{"compound": "triclinic MgHfV₂O₆", "space_group": "P1", "method": "r²SCAN+U and HSE06", "effective e33 along the optimum direction [C/m2]": 0.66, "maximum longitudinal piezoelectric strain coefficient [pC/N]": 3.2, "largest shear piezoelectric modulus d [pC/N]": 6.2, "magnitude of the hydrostatic piezoelectric strain constant [pC/N]": 1.4, "longitudinal g_max [mV m/N]": 24.9, "square of the maximum thickness-mode electromechanical coupling factor [%]": 1.2}
{"compound": "rhombohedral P₂TeSe₆", "space_group": "R3", "method": "r²SCAN+rVV10 and r²SCAN", "effective e33 along the optimum direction [C/m2]": 0.56, "maximum longitudinal piezoelectric strain coefficient [pC/N]": 25.5, "largest shear piezoelectric modulus d [pC/N]": 61.2, "magnitude of the hydrostatic piezoelectric strain constant [pC/N]": 3.7, "longitudinal g_max [mV m/N]": 94.8, "square of the maximum thickness-mode electromechanical coupling factor [%]": 2.2}
{"compound": "Ge3Si13", "space_group": "P1", "method": "r2SCAN", "effective e33 along the optimum direction [C/m2]": 0.01, "maximum longitudinal piezoelectric strain coefficient [pC/N]": 0.0, "largest shear piezoelectric modulus d [pC/N]": 0.1, "magnitude of the hydrostatic piezoelectric strain constant [pC/N]": 0.0, "longitudinal g_max [mV m/N]": 0.3, "square of the maximum thickness-mode electromechanical coupling factor [%]": 0.0}
{"compound": "LiNbO3-type ZnGeO₃", "space_group": "R3c", "method": "r2SCAN", "effective e33 along the optimum direction [C/m2]": 1.99, "maximum longitudinal piezoelectric strain coefficient [pC/N]": 6.4, "largest shear piezoelectric modulus d [pC/N]": 5.6, "magnitude of the hydrostatic piezoelectric strain constant [pC/N]": 5.0, "longitudinal g_max [mV m/N]": 26.1, "square of the maximum thickness-mode electromechanical coupling factor [%]": 4.8}
{"compound": "tetragonal Ba₂HfTiN₄", "space_group": "P4mm", "method": "r2SCAN", "effective e33 along the optimum direction [C/m2]": 0.87, "maximum longitudinal piezoelectric strain coefficient [pC/N]": 11.8, "largest shear piezoelectric modulus d [pC/N]": 12.8, "magnitude of the hydrostatic piezoelectric strain constant [pC/N]": 2.2, "longitudinal g_max [mV m/N]": 57.6, "square of the maximum thickness-mode electromechanical coupling factor [%]": 2.9}
{"compound": "orthorhombic Na₅WO₄N", "space_group": "Cmc2₁", "method": "r2SCAN", "effective e33 along the optimum direction [C/m2]": 0.26, "maximum longitudinal piezoelectric strain coefficient [pC/N]": 2.7, "largest shear piezoelectric modulus d [pC/N]": 4.6, "magnitude of the hydrostatic piezoelectric strain constant [pC/N]": 0.2, "longitudinal g_max [mV m/N]": 27.9, "square of the maximum thickness-mode electromechanical coupling factor [%]": 0.6}
{"compound": "monoclinic KLaGeSe₄", "space_group": "P2₁", "method": "r²SCAN+rVV10 and r²SCAN", "effective e33 along the optimum direction [C/m2]": 0.57, "maximum longitudinal piezoelectric strain coefficient [pC/N]": 12.2, "largest shear piezoelectric modulus d [pC/N]": 14.9, "magnitude of the hydrostatic piezoelectric strain constant [pC/N]": 7.1, "longitudinal g_max [mV m/N]": 100, "square of the maximum thickness-mode electromechanical coupling factor [%]": 5.3}
{"compound": "hexagonal La₃MgAlS₇", "space_group": "P6₃", "method": "r2SCAN", "effective e33 along the optimum direction [C/m2]": 1.70, "maximum longitudinal piezoelectric strain coefficient [pC/N]": 46.9, "largest shear piezoelectric modulus d [pC/N]": 48.4, "magnitude of the hydrostatic piezoelectric strain constant [pC/N]": 16.3, "longitudinal g_max [mV m/N]": 181, "square of the maximum thickness-mode electromechanical coupling factor [%]": 19.8}
{"compound": "cubic Be₃Mn₄Si₃O₁₂Se", "space_group": "P4̄3n", "method": "r²SCAN+U and HSE06", "effective e33 along the optimum direction [C/m2]": 0.22, "maximum longitudinal piezoelectric strain coefficient [pC/N]": 2.0, "largest shear piezoelectric modulus d [pC/N]": 3.5, "magnitude of the hydrostatic piezoelectric strain constant [pC/N]": 0.0, "longitudinal g_max [mV m/N]": 33.7, "square of the maximum thickness-mode electromechanical coupling factor [%]": 0.4}
{"compound": "Bi13O20", "space_group": "I23", "method": "r²SCAN and HSE06", "effective e33 along the optimum direction [C/m2]": 0.95, "maximum longitudinal piezoelectric strain coefficient [pC/N]": 18.5, "largest shear piezoelectric modulus d [pC/N]": 32.1, "magnitude of the hydrostatic piezoelectric strain constant [pC/N]": 0.0, "longitudinal g_max [mV m/N]": 33.6, "square of the maximum thickness-mode electromechanical coupling factor [%]": 1.8}
{"compound": "Cu3TaTe3S", "space_group": "R3m", "method": "r²SCAN+rVV10 and r²SCAN", "effective e33 along the optimum direction [C/m2]": 0.19, "maximum longitudinal piezoelectric strain coefficient [pC/N]": 3.6, "largest shear piezoelectric modulus d [pC/N]": 4.6, "magnitude of the hydrostatic piezoelectric strain constant [pC/N]": 1.9, "longitudinal g_max [mV m/N]": 50.1, "square of the maximum thickness-mode electromechanical coupling factor [%]": 0.8}
{"compound": "tetragonal AgCuIn₂S₄", "space_group": "I4̄", "method": "r2SCAN", "effective e33 along the optimum direction [C/m2]": 0.32, "maximum longitudinal piezoelectric strain coefficient [pC/N]": 5.7, "largest shear piezoelectric modulus d [pC/N]": 10.0, "magnitude of the hydrostatic piezoelectric strain constant [pC/N]": 0.0, "longitudinal g_max [mV m/N]": 55.5, "square of the maximum thickness-mode electromechanical coupling factor [%]": 1.0}
{"compound": "rhombohedral ZnCrTi(PO₄)₃", "space_group": "R3c", "method": "r²SCAN+U and HSE06", "effective e33 along the optimum direction [C/m2]": 0.12, "maximum longitudinal piezoelectric strain coefficient [pC/N]": 0.5, "largest shear piezoelectric modulus d [pC/N]": 1.0, "magnitude of the hydrostatic piezoelectric strain constant [pC/N]": 0.5, "longitudinal g_max [mV m/N]": 6.3, "square of the maximum thickness-mode electromechanical coupling factor [%]": 0.1}
{"compound": "orthorhombic Ba₄Mn₃O₇(BO₃)", "space_group": "Amm2", "method": "r²SCAN+U and HSE06", "effective e33 along the optimum direction [C/m2]": 0.73, "magnitude of the hydrostatic piezoelectric strain constant [pC/N]": 0.4, "longitudinal g_max [mV m/N]": 41.3, "max. e31,f (clamped film) [C/m2]": 1.04}
{"compound": "monoclinic Mg₂Ge₂As₃P", "space_group": "C2", "method": "r2SCAN", "effective e33 along the optimum direction [C/m2]": 0.10, "maximum longitudinal piezoelectric strain coefficient [pC/N]": 1.3, "largest shear piezoelectric modulus d [pC/N]": 2.7, "magnitude of the hydrostatic piezoelectric strain constant [pC/N]": 0.3, "longitudinal g_max [mV m/N]": 12.5, "square of the maximum thickness-mode electromechanical coupling factor [%]": 0.1}
{"compound": "monoclinic Cd₅(BO₃)₃F", "space_group": "Cm", "method": "r2SCAN", "effective e33 along the optimum direction [C/m2]": 1.12, "maximum longitudinal piezoelectric strain coefficient [pC/N]": 11.6, "largest shear piezoelectric modulus d [pC/N]": 21.3, "magnitude of the hydrostatic piezoelectric strain constant [pC/N]": 6.9, "longitudinal g_max [mV m/N]": 81.3, "square of the maximum thickness-mode electromechanical coupling factor [%]": 5.7}
{"compound": "trigonal Zn₅SeS₄", "space_group": "P3m1", "method": "r2SCAN", "effective e33 along the optimum direction [C/m2]": 0.15, "maximum longitudinal piezoelectric strain coefficient [pC/N]": 1.7, "largest shear piezoelectric modulus d [pC/N]": 3.3, "magnitude of the hydrostatic piezoelectric strain constant [pC/N]": 0.5, "longitudinal g_max [mV m/N]": 21.8, "square of the maximum thickness-mode electromechanical coupling factor [%]": 0.2}
{"compound": "rhombohedral Zn₃InAlSe₆", "space_group": "R3", "method": "r²SCAN+rVV10 and r²SCAN", "effective e33 along the optimum direction [C/m2]": 0.16, "maximum longitudinal piezoelectric strain coefficient [pC/N]": 3.4, "largest shear piezoelectric modulus d [pC/N]": 6.2, "magnitude of the hydrostatic piezoelectric strain constant [pC/N]": 0.9, "longitudinal g_max [mV m/N]": 40.9, "square of the maximum thickness-mode electromechanical coupling factor [%]": 0.4}
{"compound": "monoclinic GeSbP", "space_group": "Pm", "method": "r²SCAN+rVV10 and r²SCAN", "effective e33 along the optimum direction [C/m2]": 0.57, "maximum longitudinal piezoelectric strain coefficient [pC/N]": 10.6, "largest shear piezoelectric modulus d [pC/N]": 13.3, "magnitude of the hydrostatic piezoelectric strain constant [pC/N]": 8.9, "longitudinal g_max [mV m/N]": 50.6, "square of the maximum thickness-mode electromechanical coupling factor [%]": 2.6}
{"compound": "tetragonal HgBeTe₂", "space_group": "P4̄m2", "method": "r²SCAN+rVV10 and r²SCAN", "effective e33 along the optimum direction [C/m2]": 0.17, "magnitude of the hydrostatic piezoelectric strain constant [pC/N]": 0.0, "longitudinal g_max [mV m/N]": 22.1, "square of the maximum thickness-mode electromechanical coupling factor [%]": 0.2, "max. e31,f (clamped film) [C/m2]": 0.18, "highest piezoelectric harvester figure of merit [GPa]": 0.24}
{"compound": "tetragonal Cu₂GaAlS₄", "space_group": "I4̄2m", "method": "r2SCAN", "effective e33 along the optimum direction [C/m2]": 0.09, "maximum longitudinal piezoelectric strain coefficient [pC/N]": 0.8, "largest shear piezoelectric modulus d [pC/N]": 1.7, "magnitude of the hydrostatic piezoelectric strain constant [pC/N]": 0.0, "longitudinal g_max [mV m/N]": 10.8, "square of the maximum thickness-mode electromechanical coupling factor [%]": 0.1}
{"compound": "tetragonal MgHg₂CdSe₄", "space_group": "I4̄2m", "method": "r²SCAN+rVV10 and r²SCAN", "effective e33 along the optimum direction [C/m2]": 0.39, "maximum longitudinal piezoelectric strain coefficient [pC/N]": 9.3, "largest shear piezoelectric modulus d [pC/N]": 17.4, "magnitude of the hydrostatic piezoelectric strain constant [pC/N]": 0.0, "longitudinal g_max [mV m/N]": 67.2, "square of the maximum thickness-mode electromechanical coupling factor [%]": 1.4}
{"compound": "orthorhombic CdSnAsP", "space_group": "I2₁2₁2₁", "method": "r²SCAN+rVV10 and r²SCAN", "effective e33 along the optimum direction [C/m2]": 0.06, "maximum longitudinal piezoelectric strain coefficient [pC/N]": 0.8, "largest shear piezoelectric modulus d [pC/N]": 2.1, "magnitude of the hydrostatic piezoelectric strain constant [pC/N]": 0.0, "longitudinal g_max [mV m/N]": 6.0, "square of the maximum thickness-mode electromechanical coupling factor [%]": 0.0}
{"compound": "monoclinic Gd₅V₂O₁₂", "space_group": "C2", "method": "r²SCAN+U and HSE06", "effective e33 along the optimum direction [C/m2]": 1.11, "maximum longitudinal piezoelectric strain coefficient [pC/N]": 4.9, "largest shear piezoelectric modulus d [pC/N]": 5.1, "magnitude of the hydrostatic piezoelectric strain constant [pC/N]": 4.2, "longitudinal g_max [mV m/N]": 28.9, "square of the maximum thickness-mode electromechanical coupling factor [%]": 3.0}
{"compound": "ZnAlPSe", "space_group": "R3m", "method": "r2SCAN", "effective e33 along the optimum direction [C/m2]": 0.13, "maximum longitudinal piezoelectric strain coefficient [pC/N]": 0.9, "largest shear piezoelectric modulus d [pC/N]": 1.3, "magnitude of the hydrostatic piezoelectric strain constant [pC/N]": 0.9, "longitudinal g_max [mV m/N]": 10.1, "square of the maximum thickness-mode electromechanical coupling factor [%]": 0.1}
{"compound": "delta-TaON", "method": "r2SCAN", "effective e33 along the optimum direction [C/m2]": 2.18, "maximum longitudinal piezoelectric strain coefficient [pC/N]": 14.0, "largest shear piezoelectric modulus d [pC/N]": 33.1, "magnitude of the hydrostatic piezoelectric strain constant [pC/N]": 6.4, "longitudinal g_max [mV m/N]": 44.3, "square of the maximum thickness-mode electromechanical coupling factor [%]": 5.8}
{"compound": "NiNb2O6", "space_group": "P321", "method": "r²SCAN+U and HSE06", "effective e33 along the optimum direction [C/m2]": 0.03, "maximum longitudinal piezoelectric strain coefficient [pC/N]": 0.1, "largest shear piezoelectric modulus d [pC/N]": 8.6, "magnitude of the hydrostatic piezoelectric strain constant [pC/N]": 0.0, "longitudinal g_max [mV m/N]": 0.5, "square of the maximum thickness-mode electromechanical coupling factor [%]": 0.0}
{"compound": "InGa3N4", "space_group": "P3m1", "method": "r2SCAN", "effective e33 along the optimum direction [C/m2]": 0.74, "maximum longitudinal piezoelectric strain coefficient [pC/N]": 3.1, "largest shear piezoelectric modulus d [pC/N]": 5.8, "magnitude of the hydrostatic piezoelectric strain constant [pC/N]": 0.3, "longitudinal g_max [mV m/N]": 31.4, "square of the maximum thickness-mode electromechanical coupling factor [%]": 1.5}
{"compound": "orthorhombic Ga₅As₃Se₃", "space_group": "Pmm2", "method": "r²SCAN+rVV10 and r²SCAN", "effective e33 along the optimum direction [C/m2]": 0.25, "maximum longitudinal piezoelectric strain coefficient [pC/N]": 2.6, "largest shear piezoelectric modulus d [pC/N]": 5.3, "magnitude of the hydrostatic piezoelectric strain constant [pC/N]": 1.2, "longitudinal g_max [mV m/N]": 23.2, "square of the maximum thickness-mode electromechanical coupling factor [%]": 0.5}
{"compound": "wülfingite (Zn(OH)₂)", "method": "r2SCAN", "effective e33 along the optimum direction [C/m2]": 0.25, "maximum longitudinal piezoelectric strain coefficient [pC/N]": 6.9, "largest shear piezoelectric modulus d [pC/N]": 16.6, "magnitude of the hydrostatic piezoelectric strain constant [pC/N]": 0.0, "longitudinal g_max [mV m/N]": 146, "square of the maximum thickness-mode electromechanical coupling factor [%]": 1.9}
{"compound": "MgIn2SnO6", "space_group": "R3", "method": "r2SCAN", "effective e33 along the optimum direction [C/m2]": 0.86, "maximum longitudinal piezoelectric strain coefficient [pC/N]": 3.9, "largest shear piezoelectric modulus d [pC/N]": 3.6, "magnitude of the hydrostatic piezoelectric strain constant [pC/N]": 3.5, "longitudinal g_max [mV m/N]": 32.8, "square of the maximum thickness-mode electromechanical coupling factor [%]": 2.7}
{"compound": "Ba2BiInSe5", "space_group": "Cmc21", "method": "r²SCAN+rVV10 and r²SCAN", "effective e33 along the optimum direction [C/m2]": 0.26, "maximum longitudinal piezoelectric strain coefficient [pC/N]": 6.4, "largest shear piezoelectric modulus d [pC/N]": 13.7, "magnitude of the hydrostatic piezoelectric strain constant [pC/N]": 3.9, "longitudinal g_max [mV m/N]": 45.2, "square of the maximum thickness-mode electromechanical coupling factor [%]": 0.7}